Simulation summary

According to PBE+D3(BJ), a 2D sheet of YCI in C2/m, no. 12 (1-layer slab) has a formation energy of -1.05 eV/atom.

At the r2SCAN level, SrZn2Sb2 in P-3m1, no. 164 (remark: doubtful: it includes the strain energy of another functional's geometry) shows a formation energy of -0.60 eV/atom.

At the PET-OMat-S (machine-learned potential) level, a 2D sheet of 1T-FeCl2 in P-3m1, no. 164 (1-layer slab) (remark: doubtful: it includes the strain energy of another functional's geometry) shows a formation energy of -0.90 eV/atom.

At the r2SCAN level, In2GaB3Al2P8 in Pm, no. 6 shows a formation energy of -0.23 eV/atom.

At the r2SCAN+D3(BJ)-ATM level, a 2D sheet of YLuCl6 in C2, no. 5 (1-layer slab) shows a formation energy of -2.61 eV/atom.

According to PBEsol, Ni12Al2BiSb in Fmm2, no. 42 has a formation energy of -0.21 eV/atom.

According to PBEsol, InTiF4 in P-43m has a formation energy of -2.48 eV/atom.

According to rev-vdW-DF2, Sb3GaSe2S2Te2 in Cm, no. 8 has a formation energy of -0.25 eV/atom.